Calculated properties

Ni9 Pt1 (P-6m2), FM ordering by DFT-r2SCAN => near-Fermi-level density of states (DOS, window half-width ≈ 0.2 eV) 1.887 states/eV per atom, spin polarization near E_F -85.32 %, largest on-site spin moment 0.791 μB
2H-NbSe2 (P63/mmc), +1.5% uniaxial strain along [1-100] by optB88-vdW => near-Fermi-level density of states (DOS, window half-width ≈ 0.2 eV) 1.004 states/eV per atom, strain energy 1.796 meV atom⁻¹, uniaxial stress (tension positive) 1.720 GPa
Mg2Y3Al (P-3m1) by MS2 => near-Fermi-level density of states (DOS, window half-width ≈ 0.2 eV) 0.827 states/eV per atom
Ge2 Ni1 Si2 Zr3 (Pmm2) by DFT-r2SCAN => near-Fermi-level density of states (DOS, window half-width ≈ 0.2 eV) 0.351 states/eV per atom
rock-salt InP (Fm-3m), +2.4% strain along [110], no Poisson relaxation by GAM => near-Fermi-level density of states (DOS, window half-width ≈ 0.2 eV) 0.600 states/eV per atom, Fermi velocity averaged over the Fermi surface 5.875 10⁵ m/s, strain energy 4.226 meV atom⁻¹, uniaxial stress (tension positive) 2.365 GPa
Co4 Cu3 (I4/mmm), [100] axis strained uniaxially by -3% by mBEEF => near-Fermi-level density of states (DOS, window half-width ≈ 0.2 eV) 0.632 states/eV per atom, spin polarization near E_F -58.75 %, largest on-site spin moment 1.770 μB
Cu1 Ir1 Nb1 Ru1 (Pmmm), (001)-plane biaxial strain: +2.4%, cell clamped out of plane by vdW-DF => near-Fermi-level density of states (DOS, window half-width ≈ 0.2 eV) 1.033 states/eV per atom, Fermi velocity averaged over the Fermi surface 2.681 10⁵ m/s, strain energy 24.35 meV atom⁻¹, average in-plane stress (tensile positive) 10.28 GPa
Ba1 Ge2 Pb1 Rh1 (I4mm) by DFT (LDA) => near-Fermi-level density of states (DOS, window half-width ≈ 0.2 eV) 0.365 states/eV per atom
Al4 Pt1 Ru3 (R-3m), under biaxial strain of +1.5% in the (0001) plane by SCAN (remark: doubtful: the average over energy may be far from the value at the Fermi level itself, and can even change the other way) => near-Fermi-level density of states (DOS, window half-width ≈ 0.2 eV) 0.317 states/eV per atom
La2Ni3Pd4 (Fmmm) by DFT-PBEsol => near-Fermi-level density of states (DOS, window half-width ≈ 0.2 eV) 0.782 states/eV per atom
Pt2Ni3Al5 (C2/m), +3% biaxial strain in the (001) plane, other dimensions held by DFT-PBEsol => near-Fermi-level density of states (DOS, window half-width ≈ 0.2 eV) 0.406 states/eV per atom, strain energy 28.20 meV atom⁻¹, average in-plane stress (tensile positive) 10.86 GPa
Ti4NiAg (P4/mmm), -2% biaxial strain in the (110) plane by OFR2 => near-Fermi-level density of states (DOS, window half-width ≈ 0.2 eV) 0.651 states/eV per atom